Computed values

Zr8N3O2 (C2/m, No. 12), (110) face, film thickness 16.5 Å | r²SCAN+D3(BJ)-ATM | work function Φ: 3.0 eV
Nb3W4Mo4 (C2/m, No. 12), (100) face, film thickness 14.3 Å | r2SCAN meta-GGA | work function Φ: 4.3 eV
Ni4Zn (I4/m, No. 87), (100) face, film thickness 8.3 Å | HSE06 hybrid DFT (remark: doubtful) | work function Φ: 4.2 eV
V2MoO6 (P42/mnm, No. 136), (100) face, film thickness 4.7 Å | DFT (PBEsol) | work function Φ: 5.5 eV